Computed values

[ωB97X-D3(BJ)] gaseous Zr(NH2)3(NMe2)⁻, doublet, anion of: triamido(dimethylamido)zirconium (remark: more diffuse functions might bind the anion more; the ion is at best metastable): energy of zero-point vibrations = 4.132 eV
[ωB97X-D3(BJ)] gaseous TiI2⁺, doublet, cation of: titanium diiodide: energy of zero-point vibrations = 0.047 eV